rev-vdW-DF2 predicts that the Al(CH3)Cl adsorbate on Mo(110) (remark: a pose with a barely broken bond is lower; some starts fell apart, so it may be short-lived) has a shortest interfacial Al–Mo bond, adsorbate Al to surface Mo of 2.71 Å, a shortest interfacial C–Mo bond, adsorbate C to surface Mo of 2.43 Å, a shortest interfacial H–Mo bond, adsorbate H to surface Mo of 2.17 Å, a d(Al–C) in the adsorbate of 2.09 Å, a longest C-H bond length in the adsorbate of 1.13 Å and a d(Al–Cl) in the adsorbate of 2.13 Å.